| compound | case | functional | remark | result |
|---|---|---|---|---|
| Mg substituting for Co at the coincidence interface of Si-terminated CoSi2(111) with Ru(0001) | most open Co site, substitutional, solute density 1 per 0.86 nm², matching ratio 7:13 surface cells, θ = 5.2°, Ru strain of 2% and 2% | r2SCAN | not checked against measurements; an idealized interface, with no sites tried inside the Ru | segregation energy from its most stable form, off the lattice sites beside an empty Co site, in bulk CoSi2 (negative if bound) -2.49 eV |
| substitutional Ti on the Co site at the coincidence-site-lattice interface between Si-terminated CoSi2(111) and bilayer graphene | interfacial area of 1.10 nm² per solute, 3:7 surface-cell matching, rotated 10.9°, strains of 0.1% and 0.1% applied to the graphene | r2SCAN+rVV10 | not checked against measurements; an idealized interface, with no sites tried inside the graphene; a lower, rearranged form isn't counted | segregation energy from its most stable form, off the lattice sites beside an empty Co site, in bulk CoSi2 (negative if bound) (most stable site) -0.25 eV |
| tantalum substituting for cobalt at the coincidence interface between Si-terminated CoSi2(111) and β-Si3N4(0001) | solute coverage 1 atom per 0.49 nm², 4:1 coincidence cell, 0° rotation, Si3N4 strained -1.2% and -1.2% | r2SCAN | not checked against measurements; an idealized interface, with no sites tried inside the Si3N4; depends on the coverage, as the cell is narrow | segregation energy from its most stable form, off the lattice sites beside an empty Co site, in bulk CoSi2 (negative if bound) (most stable site) -1.07 eV |